Computed values

1. In2AsP(001) with a GdB6 overlayer: DFT-r2SCAN interfacial energy γ 0.31 J/m²
2. Si(111) with a Mo3Si overlayer, with segregated As: DFT-r2SCAN interfacial energy γ 1.01 J/m²
3. GaP(001) with a Dy overlayer: DFT-r2SCAN interfacial energy γ -3.96 J/m²
4. Zr2Rh on SiGe(110): DFT-r2SCAN interfacial energy γ -0.52 J/m²